Calculated properties

Crystal & Space group & Case & Method & Remark & Result \\
\hline
K3AuSeS & #161 & - & DFT-LDA & - & highest phonon frequency at q = 0 for the cell used in the calculation 349.2 cm^-1; E_mix (ref. K3AuSe2 and K3AuS2, both R-3c) 1.972 meV atom⁻¹ \\
Hg4ZnSe2Te3 & #160 & -2% biaxial strain in the (11-20) plane & DFT (PBEsol) & without LO-TO splitting & highest Γ-point phonon frequency 181 cm^-1 \\
SrRuTeO6 & #149 & -2.4% uniaxial strain along [0001], other dimensions held & hybrid DFT (HSE06) & - & maximum local spin moment 1.334 μB; E_strain 2.866 meV atom⁻¹; uniaxial stress (+ tensile, − compressive) -2.745 GPa \\
ZrSnSe2Te2 & P3m1 & on the lattice of ZrTiSe2Te2 & rVV10 & - & lowest q = 0 optical phonon frequency ν_opt (minus sign if imaginary) 24.53 cm^-1 \\